First-principles data

Q: What does r²SCAN give for Ce$_{8}$FeS$_{17}$ in C2/m, no. 12?
A: The V/N is 22.7 Å^3/atom.

Task: estimate the r²SCAN result for Zr4GeP2 in Cmcm.
Answer: V/N 19.9 Å^3/atom

Q: What does r2SCAN+rVV10 give for RbScSiSe4 in P21/m?
A: The V/N is 27.1 Å^3/atom.

Q: What does r²SCAN give for Rh$_{5}$Ge$_{3}$ in Pbam, no. 55?
A: The V/N is 14.2 Å^3/atom.